Computed values

Calculations on cubic perovskite SrNbO3 (Pm-3m, No. 221) with AM05 yield a density of states within about 0.2 eV of the Fermi energy of 0.235 states/eV per atom.
Calculations on tetragonal RuNiAl3 (I4mm, No. 107) (external pressure of 7.5 GPa) with PBE yield a density of states within about 0.2 eV of the Fermi energy of 0.314 states/eV per atom.
Calculations on cubic Mo6GaAs (Pm-3, No. 200) (lattice parameters set to Mo6GaSb values) with r²SCAN yield a density of states within about 0.2 eV of the Fermi energy of 0.500 states/eV per atom.
Calculations on orthorhombic ordered TaW0.5Mo0.5C2 (Amm2, No. 38) ((010) in-plane biaxial strain of -3%) with r²SCAN+SOC yield a density of states within about 0.2 eV of the Fermi energy of 0.588 states/eV per atom.